Relaxed structures from a DFT study of CH3 adsorbed on Al-terminated Al3Ti(110) precovered with 3.6 N(CH3)2 per nm²

They can include metastable forms and reference structures, such as a clean host or a free molecule. Learned potentials proposed many of the starting structures, and made any amorphous part.

A slab (Al66C11H33N5Ti18), relaxed in rev-vdW-DF2 with the first 48 atoms held:
133
Lattice="10.842 0 0 -2.7105 12.9145 0 0 0 25" pbc="T T F"
Al 1.355 2.152 6
Al 4.066 2.152 6
Al 6.776 2.152 6
Al 9.487 2.152 6
Al -1.355 6.457 6
Al 1.355 6.457 6
Al 4.066 6.457 6
Al 6.776 6.457 6
Al -1.355 10.762 6
Al 1.355 10.762 6
Al 4.066 10.762 6
Al 6.776 10.762 6
Al 0 0 7.355
Ti 2.711 0 7.355
Al 5.421 0 7.355
Ti 8.132 0 7.355
Ti 0 4.305 7.355
Al 2.71 4.305 7.355
Ti 5.421 4.305 7.355
Al 8.132 4.305 7.355
Al 0 8.61 7.355
Ti 2.711 8.61 7.355
Al 5.421 8.61 7.355
Ti 8.131 8.61 7.355
Al 1.355 2.152 8.71
Al 4.066 2.152 8.71
Al 6.776 2.152 8.71
Al 9.487 2.152 8.71
Al -1.355 6.457 8.71
Al 1.355 6.457 8.71
Al 4.066 6.457 8.71
Al 6.776 6.457 8.71
Al -1.355 10.762 8.71
Al 1.355 10.762 8.71
Al 4.066 10.762 8.71
Al 6.776 10.762 8.71
Ti 0 0 10.066
Al 2.711 0 10.066
Ti 5.421 0 10.066
Al 8.132 0 10.066
Al 0 4.305 10.066
Ti 2.71 4.305 10.066
Al 5.421 4.305 10.066
Ti 8.132 4.305 10.066
Ti 0 8.61 10.066
Al 2.711 8.61 10.066
Ti 5.421 8.61 10.066
Al 8.131 8.61 10.066
Al 1.361 2.166 11.423
Al 4.054 2.17 11.422
Al 6.782 2.156 11.421
Al 9.48 2.16 11.418
Al 4.081 6.465 11.379
Al 6.764 6.461 11.404
Al 9.475 6.456 11.355
Al -1.353 10.762 11.416
Al 1.369 10.765 11.42
Al 4.067 10.771 11.425
Al 6.792 10.767 11.425
Al 1.347 6.462 11.452
Ti -0.013 4.311 12.741
Ti 5.421 4.279 12.704
Ti 2.73 8.558 12.728
Ti 8.146 8.558 12.709
Ti 0.009 12.902 12.711
Ti 5.432 12.883 12.734
Al 5.434 0.016 12.936
Al 8.115 4.285 12.867
Al 2.708 4.363 12.92
Al 5.436 8.611 12.911
Al -2.704 12.91 12.935
Al 0.026 8.579 13.02
Al 9.469 6.422 13.961
Al 1.337 2.21 14.123
Al 4.081 2.202 14.141
Al 9.517 2.19 14.119
Al 4.09 6.485 14.082
Al 6.791 6.463 14.107
Al -1.31 10.816 14.107
Al 1.347 10.81 14.109
Al 4.096 10.786 14.139
Al 6.783 2.22 14.162
Al 6.79 10.752 14.151
Al 1.34 6.459 14.344
N 2.688 2.266 15.617
N 8.195 2.296 15.634
N 5.434 6.515 15.612
N 8.204 10.726 15.616
N 2.696 10.788 15.603
H 8.306 8.606 15.779
H 2.66 8.672 15.774
H 2.709 0.165 15.916
H 2.683 4.372 15.874
H 5.423 4.408 15.899
H 8.257 4.41 15.852
H 5.445 8.622 15.902
H 8.147 0.199 15.956
H 8.118 12.81 15.993
H 2.742 12.879 15.967
C 1.11 6.505 16.369
C 8.376 9.499 16.419
C 2.576 9.563 16.415
C 2.681 1.093 16.507
C 8.194 1.132 16.538
C 2.592 3.459 16.475
C 8.336 3.503 16.468
C 5.426 5.334 16.495
C 5.438 7.694 16.493
C 2.711 11.932 16.528
C 8.168 11.862 16.549
H 0.493 7.383 16.627
H 0.567 5.608 16.707
H 2.049 6.576 16.946
H -1.475 9.496 16.913
H 1.596 9.529 16.928
H 1.617 3.483 16.995
H 9.323 3.513 16.969
H 1.772 1.095 17.135
H 4.535 5.35 17.145
H 6.317 5.34 17.147
H 4.545 7.688 17.142
H 6.327 7.678 17.146
H 3.556 1.12 17.182
H 9.109 1.123 17.157
H 7.326 1.175 17.221
H 3.389 3.447 17.239
H 7.555 3.525 17.248
H 7.603 9.443 17.206
H 3.367 9.532 17.185
H 7.286 11.789 17.212
H -1.771 11.868 17.185
H 1.808 11.924 17.165
H 3.594 11.879 17.19

A slab (Al66C11H33N5Ti18), relaxed in rev-vdW-DF2 with the first 48 atoms held:
133
Lattice="10.842 0 0 -2.7105 12.9145 0 0 0 25" pbc="T T F"
Al 1.355 2.152 6
Al 4.066 2.152 6
Al 6.776 2.152 6
Al 9.487 2.152 6
Al -1.355 6.457 6
Al 1.355 6.457 6
Al 4.066 6.457 6
Al 6.776 6.457 6
Al -1.355 10.762 6
Al 1.355 10.762 6
Al 4.066 10.762 6
Al 6.776 10.762 6
Al 0 0 7.355
Ti 2.711 0 7.355
Al 5.421 0 7.355
Ti 8.132 0 7.355
Ti 0 4.305 7.355
Al 2.71 4.305 7.355
Ti 5.421 4.305 7.355
Al 8.132 4.305 7.355
Al 0 8.61 7.355
Ti 2.711 8.61 7.355
Al 5.421 8.61 7.355
Ti 8.131 8.61 7.355
Al 1.355 2.152 8.71
Al 4.066 2.152 8.71
Al 6.776 2.152 8.71
Al 9.487 2.152 8.71
Al -1.355 6.457 8.71
Al 1.355 6.457 8.71
Al 4.066 6.457 8.71
Al 6.776 6.457 8.71
Al -1.355 10.762 8.71
Al 1.355 10.762 8.71
Al 4.066 10.762 8.71
Al 6.776 10.762 8.71
Ti 0 0 10.066
Al 2.711 0 10.066
Ti 5.421 0 10.066
Al 8.132 0 10.066
Al 0 4.305 10.066
Ti 2.71 4.305 10.066
Al 5.421 4.305 10.066
Ti 8.132 4.305 10.066
Ti 0 8.61 10.066
Al 2.711 8.61 10.066
Ti 5.421 8.61 10.066
Al 8.131 8.61 10.066
Al 1.36 2.167 11.423
Al 4.053 2.17 11.422
Al 6.78 2.156 11.42
Al 9.479 2.159 11.417
Al 4.08 6.465 11.378
Al 6.763 6.461 11.404
Al 9.473 6.456 11.354
Al -1.354 10.763 11.415
Al 1.368 10.766 11.419
Al 4.066 10.771 11.424
Al 6.791 10.768 11.424
Al 1.346 6.462 11.452
Ti -0.016 4.311 12.741
Ti 5.418 4.278 12.704
Ti 2.727 8.559 12.728
Ti 8.143 8.558 12.709
Ti 0.007 12.902 12.711
Ti 5.428 12.883 12.734
Al 5.431 0.016 12.935
Al 8.112 4.284 12.867
Al 2.704 4.363 12.919
Al 5.433 8.611 12.911
Al -2.706 12.909 12.935
Al 0.022 8.579 13.02
Al 9.464 6.422 13.961
Al 1.332 2.209 14.122
Al 4.075 2.202 14.141
Al 9.512 2.189 14.119
Al 4.085 6.485 14.081
Al 6.786 6.461 14.107
Al -1.314 10.814 14.107
Al 1.343 10.809 14.109
Al 4.092 10.785 14.14
Al 6.786 10.751 14.15
Al 6.779 2.219 14.161
Al 1.335 6.458 14.343
N 2.681 2.269 15.617
N 8.19 2.296 15.633
N 5.428 6.516 15.612
N 8.198 10.726 15.616
N 2.691 10.79 15.604
H 8.304 8.607 15.778
H 2.657 8.675 15.777
H 2.702 0.169 15.92
H 2.675 4.375 15.87
H 5.414 4.409 15.902
H 8.25 4.41 15.85
H 5.442 8.624 15.899
H 8.142 0.199 15.957
H 8.11 12.81 15.993
H 2.734 12.882 15.965
C 1.105 6.508 16.368
C 8.373 9.499 16.418
C 2.573 9.566 16.417
C 2.674 1.098 16.509
C 8.189 1.133 16.538
C 2.583 3.463 16.472
C 8.33 3.504 16.467
C 5.42 5.336 16.496
C 5.435 7.696 16.492
C 2.704 11.936 16.527
C 8.163 11.863 16.549
H 0.492 7.39 16.624
H 0.559 5.615 16.71
H 2.045 6.579 16.943
H -1.476 9.497 16.91
H 1.596 9.533 16.934
H 1.607 3.488 16.991
H 9.317 3.515 16.967
H 1.765 1.101 17.137
H 6.311 5.342 17.148
H 4.529 5.354 17.147
H 4.544 7.692 17.142
H 6.326 7.68 17.143
H 3.549 1.125 17.184
H 9.105 1.124 17.156
H 7.321 1.176 17.222
H 3.378 3.453 17.238
H 7.549 3.525 17.247
H 7.602 9.442 17.206
H 3.367 9.537 17.184
H 7.283 11.787 17.214
H -1.775 11.869 17.183
H 1.802 11.927 17.164
H 3.587 11.885 17.189

A slab (Al66C11H33N5Ti18), relaxed in rev-vdW-DF2 with the first 48 atoms held:
133
Lattice="10.842 0 0 -2.7105 12.9145 0 0 0 25" pbc="T T F"
Al 1.355 2.152 6
Al 4.066 2.152 6
Al 6.776 2.152 6
Al 9.487 2.152 6
Al -1.355 6.457 6
Al 1.355 6.457 6
Al 4.066 6.457 6
Al 6.776 6.457 6
Al -1.355 10.762 6
Al 1.355 10.762 6
Al 4.066 10.762 6
Al 6.776 10.762 6
Al 0 0 7.355
Ti 2.711 0 7.355
Al 5.421 0 7.355
Ti 8.132 0 7.355
Ti 0 4.305 7.355
Al 2.71 4.305 7.355
Ti 5.421 4.305 7.355
Al 8.132 4.305 7.355
Al 0 8.61 7.355
Ti 2.711 8.61 7.355
Al 5.421 8.61 7.355
Ti 8.131 8.61 7.355
Al 1.355 2.152 8.71
Al 4.066 2.152 8.71
Al 6.776 2.152 8.71
Al 9.487 2.152 8.71
Al -1.355 6.457 8.71
Al 1.355 6.457 8.71
Al 4.066 6.457 8.71
Al 6.776 6.457 8.71
Al -1.355 10.762 8.71
Al 1.355 10.762 8.71
Al 4.066 10.762 8.71
Al 6.776 10.762 8.71
Ti 0 0 10.066
Al 2.711 0 10.066
Ti 5.421 0 10.066
Al 8.132 0 10.066
Al 0 4.305 10.066
Ti 2.71 4.305 10.066
Al 5.421 4.305 10.066
Ti 8.132 4.305 10.066
Ti 0 8.61 10.066
Al 2.711 8.61 10.066
Ti 5.421 8.61 10.066
Al 8.131 8.61 10.066
Al 1.349 6.463 11.321
Al 6.766 6.454 11.326
Al 4.089 2.144 11.427
Al 6.783 2.148 11.424
Al 9.507 2.147 11.431
Al 1.362 2.151 11.423
Al 1.338 10.745 11.424
Al 6.759 10.746 11.422
Al -1.357 10.751 11.431
Al 4.061 10.754 11.428
Al 4.055 6.455 11.462
Al 9.472 6.452 11.454
Ti 2.717 0.01 12.72
Ti 8.14 0.016 12.718
Ti 0.023 4.36 12.72
Ti 5.444 4.361 12.725
Ti 2.687 8.597 12.741
Ti 8.106 8.6 12.73
Al -0.031 8.577 12.867
Al 5.396 8.601 12.859
Al -2.703 12.903 12.941
Al 2.72 12.882 12.925
Al 2.74 4.302 13.028
Al 8.161 4.327 13.016
Al 1.363 6.477 13.899
Al 6.759 6.486 13.91
Al 1.396 2.088 14.119
Al 4.056 2.102 14.12
Al 6.821 2.085 14.115
Al 9.486 2.139 14.138
Al 1.373 10.706 14.133
Al 6.806 10.725 14.122
Al -1.372 10.661 14.155
Al 4.048 10.66 14.158
Al 9.469 6.483 14.313
Al 4.047 6.484 14.404
N 5.441 2.125 15.573
N 0.041 2.201 15.595
H 5.469 4.24 15.647
N 0.019 10.6 15.62
N 5.455 10.655 15.604
H 0.113 4.325 15.65
H 0.112 8.489 15.808
H 5.558 8.55 15.81
H 5.407 12.754 15.922
H 5.415 0.047 15.997
H 0.001 0.128 16.036
H -0.032 12.695 15.953
C 5.448 3.384 16.337
C 0.105 3.472 16.346
C 9.245 6.419 16.33
N 3.984 6.492 16.267
H 1.901 6.835 16.375
C 0.071 9.38 16.448
C 5.518 9.444 16.441
C 5.418 1.009 16.531
C -0.013 11.758 16.531
C 5.441 11.821 16.505
C 0.027 1.093 16.564
H 8.647 5.527 16.584
H 6.054 6.22 16.619
H 8.688 7.304 16.678
H -0.652 6.36 16.896
H 6.335 3.438 16.995
H 1.026 3.515 16.958
H 4.538 3.468 16.96
H 10.075 3.575 17.016
C 2.774 6.687 17.034
H -0.823 9.308 17.093
H 0.97 9.39 17.091
H 4.625 9.373 17.088
H 6.419 9.467 17.083
H 6.346 11.825 17.139
H 0.93 1.125 17.201
H 4.518 1.067 17.168
H 6.304 1.05 17.19
H 9.985 1.166 17.222
C 5.108 6.359 17.168
H -0.909 11.715 17.178
H 0.876 11.757 17.186
H 4.562 11.778 17.173
H 2.552 5.816 17.689
H 2.838 7.58 17.696
H 5.23 7.255 17.812
H 4.986 5.502 17.864

A slab (Al66C10H30N5Ti18), relaxed in rev-vdW-DF2 with the first 48 atoms held:
129
Lattice="10.842 0 0 -2.7105 12.9145 0 0 0 25" pbc="T T F"
Al 1.355 2.152 6
Al 4.066 2.152 6
Al 6.776 2.152 6
Al 9.487 2.152 6
Al -1.355 6.457 6
Al 1.355 6.457 6
Al 4.066 6.457 6
Al 6.776 6.457 6
Al -1.355 10.762 6
Al 1.355 10.762 6
Al 4.066 10.762 6
Al 6.776 10.762 6
Al 0 0 7.355
Ti 2.711 0 7.355
Al 5.421 0 7.355
Ti 8.132 0 7.355
Ti 0 4.305 7.355
Al 2.71 4.305 7.355
Ti 5.421 4.305 7.355
Al 8.132 4.305 7.355
Al 0 8.61 7.355
Ti 2.711 8.61 7.355
Al 5.421 8.61 7.355
Ti 8.131 8.61 7.355
Al 1.355 2.152 8.71
Al 4.066 2.152 8.71
Al 6.776 2.152 8.71
Al 9.487 2.152 8.71
Al -1.355 6.457 8.71
Al 1.355 6.457 8.71
Al 4.066 6.457 8.71
Al 6.776 6.457 8.71
Al -1.355 10.762 8.71
Al 1.355 10.762 8.71
Al 4.066 10.762 8.71
Al 6.776 10.762 8.71
Ti 0 0 10.066
Al 2.711 0 10.066
Ti 5.421 0 10.066
Al 8.132 0 10.066
Al 0 4.305 10.066
Ti 2.71 4.305 10.066
Al 5.421 4.305 10.066
Ti 8.132 4.305 10.066
Ti 0 8.61 10.066
Al 2.711 8.61 10.066
Ti 5.421 8.61 10.066
Al 8.131 8.61 10.066
Al 1.361 2.162 11.415
Al 4.059 2.163 11.423
Al 6.785 2.16 11.424
Al 9.48 2.16 11.417
Al 1.358 6.459 11.398
Al 4.077 6.461 11.406
Al 6.765 6.46 11.407
Al 9.484 6.458 11.397
Al -1.362 10.768 11.418
Al 1.362 10.77 11.42
Al 4.058 10.77 11.43
Al 6.783 10.767 11.427
Ti 5.421 4.277 12.707
Ti 2.706 8.564 12.719
Ti 8.136 8.561 12.716
Ti 0.001 12.908 12.714
Ti 5.422 12.88 12.735
Ti 0 4.304 12.758
Al 5.425 0.014 12.947
Al 2.72 4.309 12.874
Al 8.122 4.306 12.879
Al 5.421 8.601 12.919
Al 8.129 12.905 12.93
Al 0 8.621 13.017
Al -1.346 6.444 14.04
Al 1.345 6.447 14.041
Al 1.336 2.187 14.116
Al 9.506 2.184 14.12
Al 4.054 6.464 14.116
Al 6.787 6.464 14.118
Al -1.326 10.809 14.113
Al 1.328 10.819 14.116
Al 4.066 2.222 14.157
Al 6.773 2.22 14.157
Al 4.068 10.765 14.157
Al 6.772 10.756 14.155
N 2.656 2.311 15.631
N 8.181 2.288 15.633
N 5.418 6.517 15.621
N 8.185 10.745 15.622
N 2.656 10.773 15.629
H 2.601 4.426 15.839
H 8.269 8.627 15.805
H 2.565 8.657 15.826
H 5.423 4.412 15.92
H 8.239 4.401 15.86
H 5.412 8.627 15.899
H 2.714 0.219 15.967
H 8.125 0.189 15.95
H 8.117 12.833 15.981
H 2.729 12.867 15.974
C 8.343 9.525 16.437
C 8.169 1.122 16.535
C 2.67 1.156 16.544
C 2.518 3.522 16.459
C 8.316 3.491 16.473
C 5.425 5.342 16.511
C 5.412 7.702 16.495
C 2.498 9.558 16.453
C 2.678 11.926 16.543
C 8.165 11.89 16.545
H -1.51 9.518 16.935
H 1.53 3.539 16.957
H 9.301 3.501 16.978
H 1.512 9.558 16.957
H 4.518 7.693 17.142
H 6.301 7.698 17.149
H 1.761 1.149 17.172
H 9.079 1.11 17.161
H 3.545 1.208 17.217
H 7.295 1.166 17.21
H 3.298 3.544 17.24
H 7.531 3.51 17.248
H 4.537 5.355 17.166
H 6.319 5.359 17.158
H 3.28 9.518 17.232
H 7.566 9.483 17.221
H 7.288 11.829 17.216
H -1.769 11.896 17.173
H 1.769 11.939 17.17
H 3.553 11.868 17.216
